Simulation summary

With LAK on r²SCAN geometries, we obtain for an O atom (bonded to 1 Ga and 3 Zn; to 1 Ga and 2 Zn without the defect; 3.75 Å from the defect) at an O vacancy (charge +2; the missing O was bonded to 1 In, 1 Ga and 1 Zn; nearest metals Zn at 2.2 Å, Ga at 2.5 Å, In at 2.7 Å, Ga at 3.2 Å and In at 3.4 Å) in a-InGaZnO₄ (cooling rate 3 K/ps) (remark: such values missed their lab check; a learned potential made the glass) a quadrupole coupling C_Q of ¹⁷O of 4.05 MHz.